First-principles data

According to r2SCAN-D4//ωB97X-D3(BJ), the gas-phase DEA pathway of MgH(OH) with MgH⁻ as the ionic fragment and OH as the neutral fragment (remark: not checked against measurements) has a thermodynamic threshold (T = 0 K) of 3.83 eV.
At the HSE06 (relaxed in HSE06) level, an interstitial H2 molecule in a-InGaZnO of composition In:Ga:Zn = 3:1:1 (averaged over void-adjacent sites) (remark: a learned potential made the glass; not checked against measurements) shows a lowest single-hop barrier for H2 dissociation into a metal-bound H and a hydroxyl in charge state 0 of 0.56 eV and a lowest single-jump migration energy Em of H2 (charge 0) of 1.08 eV.
According to harmonic transition-state theory on optB88-vdW//rev-vdW-DF2, O loss from CH3NC(CH3)(O)NCH3* to give Me-amd* + O* on the Ru(0001) facet (Me-amd: N,N'-dimethylacetamidinate) (remark: the same calculation in rev-vdW-DF2 missed its lab check on barriers) has a log₁₀ of the forward rate constant kf (s⁻¹) at 200 °C of 9.4, a log₁₀ of the forward rate constant kf (s⁻¹) at 300 °C of 10.2, a log₁₀ of the forward rate constant kf (s⁻¹) at 400 °C of 10.7 and a log10(k_rev/s⁻¹) at 300 °C, per site at unit coverages of -2.6.
At the HSE06 level, V_O near the interfaces of SiO2 on the two polar faces of 4H-SiC (interface 2 between 4H-SiC (C face, (000-1)) and amorphous SiO2, 1.7 Å into the SiO2, 2 Si nearest neighbours) (remark: one site in one model; this method missed its lab check) shows an isotropic part of the 29Si hyperfine tensor at the atom with the largest spin, charge state -1 of -1029.3 MHz.